Computed values

formula & space group & functional & result \\
\hline
C: diamond with 1 Si added and 2 C removed, structure d29ce4 & - & our DFT code (PBEsol) & energy from the start -4.39 eV \\
20 µm, 2×10¹⁵ cm⁻³ doped 2H-AlN drift layer & - & VASP (PBE) & breakdown voltage 8790 V; peak field at breakdown 4.83 MV/cm; log10 of the tunnelling current at breakdown -7.56 A/cm²; holes' ionisation threshold 5.59 eV \\
CaAcI$_5$ & P2/m, No. 10 & r2SCAN+rVV10 & energy of formation -1.75 eV per atom \\
TlScS$_2$(0001) surface & P$\bar{3}$m1, No. 164 & r2SCAN+rVV10 & ionization potential 4.36 eV \\